{"compound": "TiCdAl38Sb40", "space_group": "#81", "method": "r2SCAN+rVV10", "bulk modulus B [GPa]": 57}
{"compound": "Ti2MoGeC", "space_group": "#63", "method": "PBEsol", "bulk modulus B [GPa]": 194}
{"compound": "Cu3Ag", "space_group": "P4/nmm", "method": "r²SCAN", "bulk modulus B [GPa]": 140}
{"compound": "CaGe", "space_group": "#62", "method": "r²SCAN", "bulk modulus B [GPa]": 51}